We ran PET-OMAD-S (machine-learned potential) on B3 C1 Nb2 Zr4 (space group C2) (remark: without LO-TO splitting) and found that its top zone-centre optical mode is 606 cm⁻¹.
We ran r2SCAN on Ge2 Pb1 (space group Imm2) (remark: without LO-TO splitting) and found that its top zone-centre optical mode is 249 cm⁻¹.
We ran PBEsol on distrontium germanide (space group Fm-3m) (remark: without LO-TO splitting) and found that its top zone-centre optical mode is 119 cm⁻¹.
When Ga2 Mg1 Zr1 (space group P4/mmm) is calculated with vdW-DF-C09 (remark: without LO-TO splitting), the top zone-centre optical mode is 304 cm⁻¹.
When Hf5 Ta2 (space group I4/mmm) is calculated with PBEsol (remark: without LO-TO splitting), the top zone-centre optical mode is 160 cm⁻¹.
We ran PET-OMat-S+D3(BJ) (machine-learned potential) on K1 S1 Tl1 (space group P21/m) (remark: without LO-TO splitting) and found that its top zone-centre optical mode is 209 cm⁻¹.
When Hf1 Ru2 Si1 (space group Fm-3m) is calculated with PBEsol (remark: without LO-TO splitting), the top zone-centre optical mode is 249 cm⁻¹.
When Re1 Rh2 (space group Cmcm) (at a pressure of 5 GPa) is calculated with PBEsol (remark: without LO-TO splitting), the top zone-centre optical mode is 272 cm⁻¹.
When Cs1 Ir3 Rb2 S6 (space group Cm) is calculated with HSE06 (remark: without LO-TO splitting), the top zone-centre optical mode is 374 cm⁻¹.
When Al3 Ca1 Cu2 (space group P6/mmm) is calculated with PET-OMAD-S (machine-learned potential) (remark: without LO-TO splitting), the top zone-centre optical mode is 420 cm⁻¹.
We ran PET-OMAD-S (machine-learned potential) on rhenium diboride (space group R-3m) (-0.8% (10-10) biaxial strain) (remark: without LO-TO splitting) and found that its top zone-centre optical mode is 943 cm⁻¹.
We ran r2SCAN on Cl6 In2 Pb1 Sr1 (space group R3) (with the lattice vectors of CaIn2PbCl6) (remark: without LO-TO splitting) and found that its top zone-centre optical mode is 248 cm⁻¹.
When As1 Cu1 Li2 S4 (space group I-42m) is calculated with MACE-MPA-0 (machine-learned potential) (remark: without LO-TO splitting), the top zone-centre optical mode is 358 cm⁻¹.
We ran HSE06 on Ru1 Sn2 (space group I4/mcm) (+0.8% (100) biaxial strain) (remark: without LO-TO splitting) and found that its top zone-centre optical mode is 232 cm⁻¹.
We ran HSE06 on Cd1 F6 In1 Mo1 (space group P312) (remark: without LO-TO splitting) and found that its top zone-centre optical mode is 492 cm⁻¹.
When eta-AuSn4 (space group Ccce) (+1.6% (010) biaxial strain) is calculated with r2SCAN (remark: without LO-TO splitting), the top zone-centre optical mode is 132 cm⁻¹.
When Mg2 Pd2 Sc1 (space group C2/m) (+1.6% strain applied along the [001] axis) is calculated with PET-OMAD-S (machine-learned potential) (remark: without LO-TO splitting), the top zone-centre optical mode is 288 cm⁻¹.
We ran SevenNet-l3i5 (machine-learned potential) on InGa3PSb2As (space group Pmm2) (-3% uniaxial strain along [001], other dimensions held) (remark: without LO-TO splitting) and found that its top zone-centre optical mode is 328 cm⁻¹.
We ran r2SCAN on N3 P1 Zn2 (space group Cmc21) (+1% (010) biaxial strain) (remark: without LO-TO splitting) and found that its top zone-centre optical mode is 978 cm⁻¹.
When Ge1 Pb5 Sn2 (space group Pm) (+1.5% (001) biaxial strain) is calculated with r2SCAN (remark: without LO-TO splitting), the top zone-centre optical mode is 168 cm⁻¹.
When Cu1 Pt1 Sr1 Zn1 (space group R3m) ([1-100] axis strained by +2.4%, remaining dimensions unchanged) is calculated with PBEsol (remark: without LO-TO splitting), the top zone-centre optical mode is 219 cm⁻¹.
We ran PBEsol on Ge1 S4 Sn1 (space group P-42c) (remark: without LO-TO splitting) and found that its top zone-centre optical mode is 401 cm⁻¹.
We ran PBEsol on Cs1 Cu1 K4 O2 Se1 (space group P4/mmm) (+1.5% strain applied along the [001] axis) (remark: without LO-TO splitting) and found that its top zone-centre optical mode is 618 cm⁻¹.
When C1 Ga1 Ti2 (space group R3m) is calculated with HSE12s (remark: without LO-TO splitting), the top zone-centre optical mode is 680 cm⁻¹.